DFT results

According to transition-state theory on optB88-vdW//r2SCAN+rVV10, HfCl4 adsorbed on a full inhibitor layer of acetylacetone (enol) (bound by Hacac → C5H7O2* + H*; 2.6 per nm²), less one molecule per cell, on clean C54-TiSi2(001) surface (1.57 nm² slab cell, gas phase at 10 Pa) (remark: not checked against measurements; the slab has a lower form; with estimated vibrations) has a log10 θeq of the intact molecule at 250 °C, neglecting reactions of 0.0.

According to transition-state theory on optB88-vdW//r2SCAN+rVV10, tricarbonyl(trimethylenemethane)ruthenium adsorbed on a full inhibitor layer of acetylacetone (enol) (bound by Hacac → C5H7O2* + ½ H2; 2.5 per nm²), less one molecule per cell, on bare Ru(0001) surface (1.57 nm² slab cell, gas phase at 10 Pa) (remark: not checked against measurements; it binds more strongly between the inhibitors; with estimated vibrations) has a log10 θeq of the intact molecule at 250 °C, neglecting reactions of -6.3.

According to transition-state theory on rev-vdW-DF2//r2SCAN+rVV10, HfCl4 adsorbed on a full inhibitor layer of bis(dimethylamino)dimethylsilane (bound by SiMe2(NMe2)2 + H* → SiC4H12N* + C2H7N; 1.8 per nm²) on amorphous Al2O3 with 7.2 OH per nm² (1.11 nm² cell, gas at 10 Pa) (remark: not checked against measurements; one patch of a glass that a learned potential made; the slab has a lower form; with estimated vibrations) has a log10 θeq of the intact molecule at 250 °C, neglecting reactions of -5.8.

At the transition-state theory on rev-vdW-DF2//r2SCAN+rVV10 level, tetrakis(dimethylamido)molybdenum adsorbed on a full inhibitor layer of acetic acid (bound by AcOH + OH* → C2H3O2* + H2O; 3.4 per nm²) on amorphous SiO2 with 4.1 OH per nm² (1.45 nm² cell, gas at 10 Pa) (remark: not checked against measurements; one patch of a glass that a learned potential made; the slab has a lower form; with estimated vibrations) shows a log10 θeq of the intact molecule at 250 °C, neglecting reactions of -12.9.

According to transition-state theory on r2SCAN+rVV10, (cyclopentadienyl)trimethoxohafnium adsorbed on a full inhibitor layer of butanethiol (bound by BuSH → C4H9* + S* + ½ H2; 2.7 per nm²) on bare W(110) surface (1.48 nm² slab cell, gas phase at 10 Pa) (remark: not checked against measurements; with estimated vibrations) has a log10 θeq of the intact molecule at 250 °C, neglecting reactions of -6.7.

At the transition-state theory on r2SCAN+rVV10 level, tetrakis(dimethylamido)zirconium adsorbed on a full inhibitor layer of butanethiol (bound by BuSH → C4H9S* + ½ H2; 6.1 per nm²) on bare Cu(111) surface (1.48 nm² slab cell, gas phase at 10 Pa) (remark: not checked against measurements; with estimated vibrations) shows a log10 θeq of the intact molecule at 250 °C, neglecting reactions of -11.5.

According to transition-state theory on rev-vdW-DF2//r2SCAN+rVV10, bis(ethylcyclopentadienyl)ruthenium adsorbed on a full inhibitor layer of ethanol (bound by EtOH + OH* → C2H5O* + H2O; 5.9 per nm²), less one molecule per cell, on amorphous HfO2 with 6.7 OH per 100 Å² of surface (1.19 nm² slab cell, gas phase at 10 Pa) (remark: not checked against measurements; one patch of a glass that a learned potential made; with estimated vibrations) has a log10 θeq of the intact molecule at 250 °C, neglecting reactions of -7.6.

According to transition-state theory on rev-vdW-DF2//r2SCAN+rVV10, (cyclopentadienyl)trimethoxohafnium adsorbed on a full inhibitor layer of acetylacetone (enol) (bound by Hacac + NH2* → C5H7O2* + NH3; 3.4 per nm²), less one molecule per cell, on amorphous Si3N4 with 4.3 NH2 and 4.3 NH per nm² (1.16 nm² cell, gas at 10 Pa) (remark: not checked against measurements; one patch of a glass that a learned potential made; the slab has a lower form; with estimated vibrations) has a log10 θeq of the intact molecule at 250 °C, neglecting reactions of -12.7.

According to transition-state theory on rev-vdW-DF2//r2SCAN+rVV10, tricarbonyl(trimethylenemethane)ruthenium adsorbed on a full inhibitor layer of butylamine (bound by BuNH2 → C4H10N* + ½ H2; 5.6 per nm²) on pristine (100) surface of TiN (1.78 nm² slab cell, gas phase at 10 Pa) (remark: not checked against measurements; its electronic state is in doubt; with estimated vibrations) has a log10 θeq of the intact molecule at 250 °C, neglecting reactions of -12.2.

According to transition-state theory on r2SCAN+rVV10, MoO2Cl2 adsorbed on a full inhibitor layer of acetic acid (bound by AcOH → C2H3O* + O* + ½ H2; 3.9 per nm²), less one molecule per cell, on bare Mo(110) surface (1.54 nm² slab cell, gas phase at 10 Pa) (remark: not checked against measurements; with estimated vibrations) has a log10 θeq of the intact molecule at 400 °C, neglecting reactions of 0.0.